DFT results

## GaBaIO₆ (space group P312, #149)
r²SCAN results
enthalpy of formation: -1.60 eV atom⁻¹

## Zn₃GeTe₂F₆ (space group C2, #5)
r²SCAN results
average volume of zinc atoms by Bader partitioning: 14.5 Å3
average volume of germanium atoms by Bader partitioning: 5.5 Å3
average volume of tellurium atoms by Bader partitioning: 37.1 Å3
average volume of fluorine atoms by Bader partitioning: 13.5 Å3

## Bi₃AuNi (space group P2₁/m, #11)
r2SCAN+rVV10 results
spectral width of the hyperbolic regime: 0.00 eV
mean interband ε″ (800–2500 nm): 47

## Ga₂AuMg₆ (space group Immm, #71)
r²SCAN results
closest Mg–Au contact distance: 2.77 angstrom
closest Mg–Ga contact distance: 2.79 angstrom

## Rh₇Fe (space group Fm3̄m, #225)
r²SCAN results
largest sphere-integrated spin magnetic moment: 3.47 Bohr magnetons

## CrCdO₄ (space group Cmcm, #63)
r²SCAN results
average volume of cadmium atoms by Bader partitioning: 14.2 Å3
average volume of chromium atoms by Bader partitioning: 7.3 Å3
average volume of oxygen atoms by Bader partitioning: 15.9 Å3

## PtRh₆Co (space group C2/m, #12)
r²SCAN results
worst-axis resistivity scaling figure of merit ρ0 × λ: 10.5 ×10⁻¹⁶ Ω m²

## Pu₂ThRb₃Se₆ (space group C2/m, #12)
r2SCAN+rVV10 results
plasma frequency: 0.46 eV
root-mean-square Fermi velocity: 0.53 ×10⁵ m/s
figure of merit ρ0λ: 141 ×10⁻¹⁶ Ω m²
lowest plasma frequency ωp: 0.18 eV
maximum plasma frequency: 0.63 eV
electrical resistivity times electron mean free path (ρ·λ) for transport along the best axis: 75.3 ×10⁻¹⁶ Ω m²